DFT results

Q: What does r²SCAN give for a neutral V_Cr center in Ti2CrRh (P4/mmm) (calculated in a cell of 32 atoms)?
A: The avg. 1NN radial relaxation around the defect (+ outward, − inward) is -0.058 angstrom and the maximum displacement of a host atom from its unrelaxed position is 0.058 angstrom.

Task: estimate the r²SCAN result for a neutral Ir-on-Sc antisite (11-fold site) in Sc4IrCo2 (R-3m) (28-atom cell).
Answer: avg. 1NN radial relaxation around the defect (+ outward, − inward) -0.110 angstrom and maximum displacement of a host atom from its unrelaxed position 0.185 angstrom

Task: estimate the r²SCAN result for a neutral V_Sc center (site 1 of 4) in YSc4InN6 (P3m1) (calculated in a cell of 36 atoms).
Answer: avg. 1NN radial relaxation around the defect (+ outward, − inward) 0.167 angstrom and maximum displacement of a host atom from its unrelaxed position 0.181 angstrom

Task: estimate the r²SCAN result for a neutral V_Cs center in Cs2MgCdBi2 (P-4m2) (calculated in a cell of 24 atoms).
Answer: avg. 1NN radial relaxation around the defect (+ outward, − inward) -0.060 angstrom and maximum displacement of a host atom from its unrelaxed position 0.135 angstrom

Q: What does HSE06 give for a neutral V_O center (site 5 of 8) in Cd4Sn5GeO16 (P-1) (calculated in a cell of 26 atoms)?
A: The avg. 1NN radial relaxation around the defect (+ outward, − inward) is -0.113 angstrom and the maximum displacement of a host atom from its unrelaxed position is 0.785 angstrom.

Q: What does r2SCAN+D3(BJ) give for a neutral Te_S center (site 3 of 3) in In2Ga2S3Te (P3m1) (calculated in a cell of 32 atoms)?
A: The avg. 1NN radial relaxation around the defect (+ outward, − inward) is 0.115 angstrom and the maximum displacement of a host atom from its unrelaxed position is 0.117 angstrom.

Task: estimate the r²SCAN result for a neutral Cu-on-Ga antisite (site 3 of 3) in Ca2Ni3CuGa4 (P-4m2) (30-atom cell).
Answer: avg. 1NN radial relaxation around the defect (+ outward, − inward) -0.112 angstrom and maximum displacement of a host atom from its unrelaxed position 0.344 angstrom

Q: What does r²SCAN give for a neutral V_S center in Pd3In2S2 (R-3m) (calculated in a cell of 28 atoms)?
A: The avg. 1NN radial relaxation around the defect (+ outward, − inward) is 0.010 angstrom and the maximum displacement of a host atom from its unrelaxed position is 0.206 angstrom.

Task: estimate the r²SCAN result for a neutral V_Cu center in MgPtCu4 (F-43m) (calculated in a cell of 24 atoms).
Answer: avg. 1NN radial relaxation around the defect (+ outward, − inward) -0.106 angstrom and maximum displacement of a host atom from its unrelaxed position 0.126 angstrom

Task: estimate the r²SCAN result for a neutral V_Ra center in Ra2MgF6 (I4/mmm) (calculated in a cell of 45 atoms).
Answer: avg. 1NN radial relaxation around the defect (+ outward, − inward) 0.125 angstrom and maximum displacement of a host atom from its unrelaxed position 0.250 angstrom

Q: What does r²SCAN give for a neutral Rh vacancy in FeRhNi2 (P4/mmm) (32-atom cell)?
A: The avg. 1NN radial relaxation around the defect (+ outward, − inward) is -0.043 angstrom and the maximum displacement of a host atom from its unrelaxed position is 0.075 angstrom.

Q: What does r²SCAN give for a neutral V_Sc center (site 2 of 2) in Sc3ZrPd12 (P4/mmm) (calculated in a cell of 32 atoms)?
A: The avg. 1NN radial relaxation around the defect (+ outward, − inward) is -0.038 angstrom and the maximum displacement of a host atom from its unrelaxed position is 0.132 angstrom.